Simulation summary

Q: What does r2SCAN meta-GGA give for MgZn2Ga5 (space group Immm)?
A: The calculated band gap is 0.00 eV.

Task: estimate the r2SCAN meta-GGA result for TcAlSrO$_{5}$ (space group #15).
Answer: calculated band gap 0.10 eV

Q: What does HSE06 hybrid DFT give for V$_{4}$SrO$_{9}$ (space group #85)?
A: The calculated band gap is 3.99 eV.

Q: What does HSE06 hybrid DFT give for Ga$_{5}$Ac$_{3}$PbO$_{14}$ (space group #150)?
A: The calculated band gap is 4.06 eV.

Task: estimate the HSE06 hybrid DFT result for MnP4O12 (space group C2/c).
Answer: calculated band gap 1.98 eV

Q: What does GW (G0W0 from r²SCAN) give for KC$_{3}$O$_{4}$N$_{3}$ (space group #12)?
A: The calculated band gap is 2.55 eV.

Q: What does HSE06 hybrid DFT give for AuCsSeS$_{2}$ (space group #15)?
A: The calculated band gap is 2.47 eV.

Task: estimate the HSE06 hybrid DFT result for K3La3US8 (space group R-3m).
Answer: calculated band gap 2.44 eV

Q: What does r²SCAN+rVV10 give for BiAgSrCl$_{6}$ (space group #163)?
A: The calculated band gap is 3.20 eV.

Q: What does r2SCAN meta-GGA give for Hg$_{3}$K$_{6}$Rb$_{2}$O (space group #12)?
A: The calculated band gap is 0.00 eV.

Task: estimate the HSE06 hybrid DFT result for SrWO4 (space group P21/c).
Answer: calculated band gap 6.33 eV

Task: estimate the HSE06 hybrid DFT result for Li$_{2}$AtBr (space group #156).
Answer: calculated band gap 4.10 eV

Task: estimate the r²SCAN+rVV10 result for C$_{13}$H$_{16}$Cl$_{2}$N$_{4}$O$_{4}$S (space group #2).
Answer: calculated band gap 3.91 eV

Task: estimate the HSE06 hybrid DFT result for SrOHF (space group #31).
Answer: calculated band gap 6.45 eV

Q: What does HSE06 hybrid DFT give for Y$_{2}$SmTl$_{3}$Se$_{6}$ (space group #12) (remark: 4f levels left out)?
A: The calculated band gap is 1.74 eV.

Q: What does HSE06 hybrid DFT give for PoS (space group #1)?
A: The calculated band gap is 1.13 eV.